DFT results

- C (Fd-3m, no. 227), in compression along [100], other stresses relaxed: r2SCAN shortest interatomic distance d(C–C) at the highest stress for pairs that were neighbours before straining 1.53 Å, length of the longest original C–C bond at the stress maximum 1.53 Å